ZrTa₂NbN₄(112̄0) [P6̄m2], 6.0 Å film / HISS / WF: 3.91 eV
Ni₂Cu₅Al [Pbam], neutral aluminum-on-nickel antisite defect (AlNi), 32-atom cell / HSE06 / D(E) averaged from about 0.4 eV below to about 0.4 eV above EF: 0.271 states/eV per atom
WMoSTe₃ [P2₁/m] / mTASK / harmonic mean of the directional hole effective masses: 1.658 m₀
HfNb₂Si₂(101) [P4/mbm], 10.8 Å film / r2SCAN+SOC / WF: 3.68 eV
Ge₇Si₂C₃ [Cm], neutral carbon vacancy (VC) (site 3 of 3), 36-atom cell, from the pure elements / PBEsol / formation enthalpy: -1.09 eV
MgYAuCu, (110) thin film, about 7 Å thick, with Li for the outermost Au / HISS+SOC / calculated E_gap: 0.00 eV
Sc3Ru3Ge2Si [P-62m], neutral Sc vacancy, 27-atom cell / HSE06 / D(E) averaged from about 0.4 eV below to about 0.4 eV above EF: 0.360 states/eV per atom
Mn₂VPO₇ [Cm], substitutional iron impurity at the manganese site (Fe_Mn), 1 in 8 / PBEsol (remark: doubtful: the cell isn't fully relaxed) / calculated largest energy gap near the Fermi level: 0.334 eV / calculated E_LUMO − E_HOMO: 0.094 eV
ScRhGe [Pnma], substitutional hafnium impurity at the scandium site (HfSc), 1 in 8 / HSE06 / substitutional energy: 0.45 eV
Fe4Co2SnSi [P-4m2] / HSE06 / D(E) averaged from about 0.4 eV below to about 0.4 eV above EF: 0.318 states/eV per atom / spin polarisation near the Fermi level: -23.68 % / highest spin magnetic moment among all atomic sites: 3.280 μB
BaRhZn₂(112̄0) [R3m], 4.4 Å film / SG4 (remark: doubtful: it includes the strain energy of another functional's geometry) / specific surface energy: 0.82 J/m2
TaSnSe₄ [C2/m] / r2SCAN / calculated E_gap: 0.00 eV